Task: estimate the DD-PBE0 on HSE06 geometries result for a ruthenium-on-aluminum substitution (RuAl) in wurtzite AlN in P63mc (charge +2, spin 1/2, about Cs symmetry, nucleus: Al with 4 N at 1.86 to 1.96 Å, 3.18 Å from the atom with the most spin, mean of 2 alike).
Answer: quadrupole coupling eQVzz/h of ²⁷Al 8.44 MHz and net spin on the atom (in its Voronoi cell) 0.008 electrons

Q: What does RPBE//rev-vdW-DF2 give for MoO2Br2* → MoOBr2* + O* on Mo(110) already carrying 10.7 × 10¹⁴ Si adatoms/cm² (1.12 nm² cell) (remark: an adsorbed state may be short-lived)?
A: The activation barrier from the adsorbed reactant is 0.99 eV.

Q: What does DD-PBE0 on r2SCAN geometries give for amorphous Y2O3 with one added Mo atom (charge +1, Fermi level at mid-gap, mean over cells' lowest sites) (remark: not checked against measurements; a learned potential made the glass; the glass settled further in some cells)?
A: The solution energy (against a free Mo atom) is -3.24 eV.

Task: estimate the RPBE//rev-vdW-DF2 result for the elementary step HCOOH* → CHOH* + O* on the Ru(0001) surface precovered by 1.9 chd nm⁻² (1.59 nm² cell, chd: 1,3-cyclohexadiene) (remark: an adsorbed state may be short-lived).
Answer: reverse activation barrier from the separately adsorbed products 1.21 eV

Q: What does r2SCAN with half a core hole give for an O atom (neighbours Ga at 1.84 Å (which has 4 O), In at 2.03 Å (5 O), Zn at 2.07 Å (5 O)) in amorphous In-Ga-Zn oxide (In:Ga:Zn = 1:4:1) (defect-free, quenched sample 1, 1 eV broadening, energy scale calibrated to ZnO's measured peak) (remark: not checked against measurements; a learned potential made the glass)?
A: The peak cross-section of the O K-edge absorption (1st of 3 peaks) is 0.88 Mb, the peak cross-section of the O K-edge absorption (2nd of 3 peaks) is 0.97 Mb and the peak cross-section of the O K-edge absorption (3rd of 3 peaks) is 0.92 Mb.

Q: What does r2SCAN on r2SCAN+rVV10 geometries give for a C atom (bonded to H, 2 C and Hf) of intact adsorbed HfCp(NMe2)3 on bare CoSi2(111) slab whose topmost trilayer is Si–Co–Si (coverage 0.91 per nm²) (remark: partly dissociated, with a bond stretched by over 18%)?
A: The Bader charge of C (ground state) is -0.37 e.

Q: What does r2SCAN on HSE06 geometries give for a lithium–titanium defect pair (LiMg–TiMg) in rock-salt MgO (charge 0, spin 1/2, about Cs symmetry, nucleus: O with 5 Mg at 2.11 to 2.13 Å and 1 Ti at 2.13 Å, 2.13 Å from the atom with the most spin) (remark: in a test radical the isotropic part was over 25% off the all-electron value)?
A: The isotropic ¹⁷O hyperfine coupling a is -2.51 MHz and the axial ¹⁷O hyperfine coupling b (A∥ = a + 2b) is -3.48 MHz.

Task: estimate the DD-PBE0 result for V_O in a-In-Sn-Zn-O (In:Sn:Zn = 3:1:2) (mean over sites, Fermi level at the conduction band minimum, against ½O2) (remark: a learned potential made the glass; not checked against measurements).
Answer: formation energy (charge +2) 2.78 eV

Q: What does r2SCAN on HSE06 geometries give for a manganese-on-hafnium substitution (MnHf) in HfZrO4 in Pc (polar orthorhombic phase, Hf and Zr in alternate (001) planes, charge -2, spin 5/2, about C1 symmetry, nucleus: O with 2 Zr at 1.97 to 2.07 Å and 1 Mn at 2.21 Å, 2.21 Å from the atom with the most spin, mean of 2 alike) (remark: in a test radical the isotropic part was over 25% off the all-electron value)?
A: The isotropic ¹⁷O hyperfine coupling a is -8.02 MHz and the axial ¹⁷O hyperfine coupling b (A∥ = a + 2b) is -1.14 MHz.

Q: What does PBEsol on HSE06 geometries give for a silver-on-silicon substitution (AgSi) in β-SiC (3C polytype, charge -1, spin 1, about C3v symmetry, nucleus: C with 3 Si at 1.82 to 1.84 Å and 1 Ag at 2.15 Å, with the most spin, mean of 3 alike)?
A: The isotropic ¹³C hyperfine coupling a is 13.2 MHz, the axial ¹³C hyperfine coupling b (A∥ = a + 2b) is 14.0 MHz and the net spin on the atom (in its Voronoi cell) is 0.318 electrons.

Q: What does HSE06 give for defect complex of an oxygen vacancy and an added hydrogen atom near the a-ZrO2/a-Al2O3 heterointerface (5.4 Å into the amorphous ZrO2 from interface 1) (remark: one site in one model; its depth differs with its charge)?
A: The net spin moment (charge state -1) is 0.00 μB, the length of the H atom's shortest bond, to Zr (charge state -1) is 1.984 Å and the intrinsic atomic orbital (IAO) charge of the H atom (charge state -1) is -0.26 e.

Task: estimate the r2SCAN molecular dynamics result for one impact of a neutral 50 eV Ar atom on amorphous SiO2 with 1.4 free OH groups per nm² (incident at 55° from the normal, on a line that passes 1.36 Å from O 3.6 Å below the top and 1.60 Å from O 4.2 Å below the top, slab at 0 K) (remark: the total energy wasn't well conserved; one trajectory, not a mean; a learned potential made the glass).
Answer: kinetic energy of the atoms that stay (at the run's end, after 535 fs) 7.78 eV, gain in potential energy (at the run's end, after 535 fs) 11.05 eV and energy carried off by the damping that stands for the surrounding solid (at the run's end, after 535 fs) 32.35 eV